Computed values

Formula & Space group & Theory & D$_{calc}$ [g/cm3] & E$_{hull}$ (compound itself excluded from the hull) [meV/atom] & E$_{coh}$ per atom [eV per atom] & measured \\
\hline
InS & Pnnm, #58 & DFT-r2SCAN & 4.91 & -37 & 3.38 & density = 5.18 g/cm³ \\